First-principles data

* alpha-quartz SiO2 (space group P3221), Mg on Si's site next to Mg on Si's site: PBE0 (remark: Mg_Si–Mg_Si can rearrange into a lower defect; the host may rearrange around Mg_Si(0)) pair binding energy ((Mg_Si-Mg_Si)× from Mg_Si× + Mg_Si×, energy cost of separating the pair) 4.12 eV, pair binding energy ((Mg_Si-Mg_Si)′ from Mg_Si′ + Mg_Si×, energy cost of separating the pair) 3.24 eV